First-principles data

beta-Si3N4 (P63/m), interstitial Pt, charge -1, spin 1/2, about C3h symmetry, nucleus: Pt with 9 N at 2.55 to 2.93 Å and 3 Si at 2.58 Å, part of the defect and with the most spin by hybrid DFT (HSE06) (remark: this charge is never the stable one) → spin density integrated over the atom's Voronoi cell 0.370 electrons, atomic s spin population ρ$_s$ (PAW sphere) 0.223 electrons, d-projected spin magnetization within the atom's PAW sphere -0.040 electrons
diamond cubic Si (Fd-3m), interstitial Ti, charge +2, spin 1, about C3v symmetry, nucleus: Si with 4 Si at 2.35 to 2.36 Å, 5.95 Å from the atom with the most spin, mean of 3 alike by hybrid DFT (HSE06) → spin density integrated over the atom's Voronoi cell 0.003 electrons, atomic s spin population ρ$_s$ (PAW sphere) 0.001 electrons, atomic p spin population ρ$_p$ (PAW sphere) 0.001 electrons